Crystal, Space group, System, Method, Remark, Result, experiment
Ge2SSe, No. 31, -, r2SCAN+rVV10, -, hole effective mass (harmonic mean over directions) 0.353 m₀, -
Si5Ge3Sn2, Cm, -0.75% uniaxial strain along [001], r2SCAN, -, maximum distance from Sn to its first-shell neighbors 2.636 Å; mean transverse normal strain 0.129 %, -
Ga4AsTe3, No. 65, -, OFR2, -, calculated energy gap 0.00 eV, -
ScAuSnS3, No. 63, -, r2SCAN, -, effective mass of electrons 0.35 m₀, -
ReFeCoGe, F-43m, -, PBEsol+SOC, -, net magnetic moment μ 0.85 μB per atom, -
LiBGeS4, No. 82, -, PBEsol, -, effective mass of electrons 1.04 m₀, -
TiW2Mn, No. 129, +2.4% equibiaxial strain in (001), LDA, -, R(589 nm) 61.97 %; refractive index n (λ = 589 nm) 4.152; imaginary part of the refractive index at 589 nm 4.138; refractive index n (λ = 193 nm) 0.882; imaginary part of the refractive index at 193 nm 2.854, -
Fe2CoNi4, No. 44, -, r2SCAN, -, net magnetic moment μ 1.49 μB per atom, -
Sc2Rh4TlAl, No. 123, -, rev-vdW-DF2, -, "near-Fermi-level density of states (DOS, window half-width ≈ 0.2 eV) 0.234 states/eV per atom", -
Fe5Pt4Ni, No. 123, "uniaxial ε_[001] = +1.5%, ε⊥ = 0", r2SCAN, -, "near-Fermi-level density of states (DOS, window half-width ≈ 0.2 eV) 0.656 states/eV per atom; degree of spin polarisation around EF -57.74 %; maximum spin magnetic moment on a single atom 3.277 μ_B; uniaxial tensile stress (negative in compression) 4.469 GPa", -
Ca2Ti2SnO8, No. 12, +3% [001] uniaxial strain, PBEsol, doubtful, effective mass of electrons 2.02 m₀, -
xenon, No. 229, +3.6% shear deformation between [001] and [110], HSE06+D3, -, calculated energy gap 7.34 eV, unstrained Xe (solid): band gap = 9.3 eV (direct)